Computed values

HISS run on F-decorated regular Ge-Ge bond near the Ge(001)/nitrided GeO2 interface, located in Ge, interface 2 at a distance of 1.1 Å (remark: one site in one model; a metastable level in HSE06; the passivant doesn't stay bonded at the defect; the same calculation in HSE06 missed its lab check) finished: (0/-1) charge transition level above the Ge VBM = 0.08 eV
DD-RSH-CAM run on MgZnSe2 in P-4m2, Sn on Mg's site, an ordered alloy finished: double donor level (2+/+) above Ev = 2.00 eV, double donor level (2+/+) below Ec = 1.75 eV, donor level (+/0) above Ev = 2.28 eV, donor ionization energy (+/0) = 1.47 eV
r2SCAN+rVV10 run on pristine Rh(111) slab, band of the symmetric Rh-C stretch of CH3 bonded to two Rh (one mode per cell) at the reacting site before the step Me* + H* → CH4 (earlier: CH4 dissociates at a bond to H), 1.0 nm² per periodic cell (remark: such values missed their lab check in r2SCAN+rVV10) finished: vibrational frequency in the harmonic approximation = 432 cm-1, harmonic band position after H → D exchange = 407 cm-1
HSE06 ΔSCF on r2SCAN+rVV10 geometries run on fluorinated (-111) surface of monoclinic HfO2 with 18.3 F atoms per nm², surface Hf atom (bonded to 7 O and F; 5.5 Å below the adsorbate-free surface's top heavy atom) beside intact adsorbed AlMe3, coverage 0.76 × 10¹⁴ cm⁻² (remark: its lab check passed, but had no case like this; the surface is metastable, as it has a lower form; partly dissociated, with a bond stretched by over 18%; its calibration, in a metal, may not carry over; at best metastable, as a reacted form is lower; a bond of the surface opens; less sure for a transition metal in a compound) finished: EB(Hf 4f7/2) (adsorbate-free surface E_vac = 0, calibrated to one experimental line) = 23.94 eV
LAK ΔSCF on r2SCAN geometries run on amorphous In-Ga-Zn oxide (In:Ga:Zn = 3:2:1), O atom (neighbours Zn at 2.00 Å (which has 4 O), In at 2.08 Å (5 O), In at 2.23 Å (6 O), In at 2.27 Å (6 O)), defect-free, quenched sample 7 (remark: not checked against measurements; a learned potential made the glass) finished: O 1s chemical shift in binding energy, referenced to the average of all O sites in the defect-free film = 0.16 eV
LC-ωPBE-D3(BJ)/SMD//B3LYP-D4 run on aqueous oxidation of the Si-Si bond of SiH2(NH2)-SiH3 (a cluster model of silicon-rich nitride) by HO2⁻, 3 extra explicit H2O, [etchant] = 1 M, multistep oxidation pathway (remark: this method missed its lab check; probably overstates the barrier, as another protonated group would leave first) finished: Gibbs free energy of activation ΔG‡ at 25 °C for the greatest climb from the reactants or any previously reached minimum (whether or not on the path) = 70.6 kJ mol⁻¹, log10(k_Eyring/s⁻¹) per bond at 25 °C with 1 mol/L etchant = 0.4
r2SCAN + T-matrix and Boltzmann transport run on hexagonal gallium(III) nitride, Fe in an interstitial position (Fe_i), charge state +1, 3 unpaired electrons, free-carrier scattering neglected, defect concentration 1 × 10²⁰ cm⁻³, directionally averaged (remark: this method missed its lab check on dopants that give free carriers; the defect's scattering is probably a little low; leaves out scattering by the defect's spin or reorientation) finished: phonon thermal conductivity degradation (T = 300 K) = 57 %, extra thermal resistivity at room temperature = 5.5 m K/kW
PBEsol + non-self-consistent spin-orbit coupling on rescaled r2SCAN geometries run on HfSi2 in Cmcm, free-standing 1.3 nm diameter [100] nanowire, 30 atoms per repeat, as Hf10Si20 (remark: partly reconstructed from the ideal cut) finished: electronic density of states at the Fermi energy, N(EF) = 0.491 states/(eV atom)
HSE06 hybrid DFT run on β-gallium(III) oxide in No. 12, C-Fe pair (C_O–Fe_Ga), ground-state configuration in each charge state (remark: the pair may not be bound; the supercell may bias an open shell's anisotropy; not checked against measurements) finished: (0/-1) charge transition level above the VBM at -1.5% hydrostatic volume change = 3.429 eV, (0/-1) charge transition level above the VBM at +1.5% hydrostatic volume change = 3.422 eV, defect level E(0/-1) − Ev, (001) biaxial strain of -2% = 3.195 eV, defect level E(0/-1) − Ev, (001) biaxial strain of +2% = 3.498 eV, ε(0/-1) − E_VBM under [100] uniaxial stress at -1% strain = 3.350 eV, ε(0/-1) − E_VBM under [100] uniaxial stress at +1% strain = 3.496 eV
TASK run on O vacancy with Mg in place of Hf beside it near the interface of monoclinic HfO2(001) on amorphous SiO2, 0.7 Å from interface 1 in m-HfO2 (remark: one site in one model; the same calculation in HSE06 missed its lab check) finished: trap energy above the monoclinic HfO2 valence band, 0/-1 transition = 4.78 eV
RPBE on r2SCAN+rVV10 geometries run on single Zn atom on freestanding 1H-phase MoTe2 monolayer with two Te vacancies on opposite faces at nearest sites (remark: the same calculation in r2SCAN+rVV10 missed its lab check; the path didn't fully converge; may not be converged) finished: saddle-point energy for permeation relative to the free atom = 0.73 eV, energy of the penetration transition state referenced to the adatom on the pristine sheet = 0.60 eV
r2SCAN meta-GGA run on amorphous In-Ga-Zn oxide (In:Ga:Zn = 5:1:3), O atom (bonded to 3 In and 1 Zn; 2.80 Å from the defect) at an O vacancy holding one H (charge -1; as H on metal; the missing O was bonded to 3 In and 1 Zn; nearest metals In at 2.0 Å, In at 2.0 Å, Zn at 2.3 Å, In at 2.5 Å and In at 3.7 Å) (remark: such values missed their lab check; a learned potential made the glass; it may ionize in a larger cell; metals trap two of the electrons, and in HSE06 such forms are almost never as stable as charge +1) finished: ¹⁷O quadrupole coupling C_Q (eQV_zz/h) = 2.97 MHz, quadrupolar asymmetry parameter ηQ = 0.38
r2SCAN meta-GGA run on O vacancy with 2 N in place of 2 O beside it near the interface of amorphous Al2O3 on β-Ga2O3(-201), a-Al2O3 side of interface 1, d = 1.1 Å (remark: one site in one model; one charge is only metastable; the glass itself may hold the carrier; involves a charge at which two N have bonded as N2 or its anion; the defect moves or rebonds away from this site; includes a wider rearrangement of the stack; the same calculation in HSE06 missed its lab check) finished: thermodynamic transition level ε(+4/+3) relative to the β-Ga2O3 VBM = -0.02 eV, thermodynamic transition level ε(+4/+2) relative to the β-Ga2O3 VBM = -0.28 eV
ωB97M-V//ωB97X-D3(BJ) run on abstraction reaction Ga(CH3)3 + F → Ga(CH2)(CH3)2 + HF in the gas phase (remark: this method missed its lab check on activation energies; the saddle lies below the separated products) finished: ΔH‡ (298 K, doublet path, vs. separated reactants) = -152.7 kJ mol⁻¹
r2SCAN meta-GGA run on Zn at the Σ3 (112)[1-10] symmetric tilt grain boundary in fcc Ir, one solute atom per 0.72 nm² (remark: this method missed its lab check) finished: minimum segregation energy over all sites, relative to a substitutional site in bulk Ir (negative if bound) = -0.16 eV
DFT (PBEsol) run on non-polar orthorhombic (Pbcn) HfO2 with Sc on 9.38% of the cation sites and P on 9.38% of the cation sites, stress-free, one quasi-random Hf26Sc3P3O64 cell (remark: not checked against measurements) finished: total energy relative to the ferroelectric orthorhombic phase (Pca21) = 43.9 meV per formula unit